[hybrid DFT (HSE06)] HfO2 (space group Pca21), interstitial H next to interstitial O, in its lowest form at each charge (remark: not checked against measurements): (1-/1+) defect level above the top of the valence band = 1.99 eV, pressure coefficient of ε(+1/-1) − E_V = 3 meV/GPa, ∂(E_CBM − ε(+1/-1))/∂P = 6 meV/GPa